First-principles data

We ran r2SCAN on the (100) surface of Ca4P2O [I4/mmm] (11.3 Å film) and found that its EA is 2.5 eV. We ran PBE on rock-salt NSc(110) [#225] (slab thickness = 6.4 Å) and found that its EA is 2.5 eV. When a freestanding sheet of As₂Se₃ [#166] (N = 3 layers) is calculated with r2SCAN+rVV10, the EA is 4.7 eV. When Ag₃PS₄(100) [#31] (slab thickness = 15.1 Å) is calculated with PBEsol, the EA is 4.0 eV.